AgPd3 (Cmmm)
functional: EAM (force field)
average volume per atom: 15.2 Å3/atom

Li2GeTe3 (Cm), Cm order
functional: r2SCAN
harmonic mean of the directional hole effective masses: 0.265 mₑ
highest Gamma-point phonon wavenumber of the calculated cell: 377.1 cm-1
ΔE relative to the Imm2 configuration: 75.81 meV atom⁻¹

CoRb2F6 (Fm-3m)
functional: r2SCAN
largest local spin magnetic moment μ_spin: 3.468 Bohr magnetons

Ca3SO6 (R-3)
functional: PBEsol
wavenumber of the lowest-lying optical phonon at the Brillouin zone centre (negative if imaginary): 117.3 cm-1
average electronic part of the relative permittivity: 3.845
n∞ (orientational average): 1.961
signed birefringence (nε − nω): -0.015

CrLi2Br4 (C2/m), +1.6% biaxial strain parallel to (010)
functional: r2SCAN
remark: doubtful
harmonic mean of the directional hole effective masses: 3.603 mₑ

Mo3Nb2Se10 (Cm), -1.2% biaxial strain parallel to (001)
functional: r²SCAN+D3(BJ)
D(E) averaged from about 0.4 eV below to about 0.4 eV above EF: 0.281 states/eV per atom
strain energy Es: 2.308 meV atom⁻¹
average in-plane stress (tensile positive): -1.532 GPa

ZnHgCd4Te6 (P3m1)
functional: PBEsol
elastic tensor component C33: 77.63 GPa
elastic tensor component C44: 12.52 GPa
Poisson's ratio (Voigt–Reuss–Hill average): 0.344
longitudinal wave velocity of the polycrystalline aggregate: 3.178 km/s
polycrystalline shear wave velocity: 1.551 km/s
Debye temperature ΘD from the average sound velocity: 161.8 K

orthorhombic Al6Mn
functional: PBEsol
average volume per atom: 15.0 Å3/atom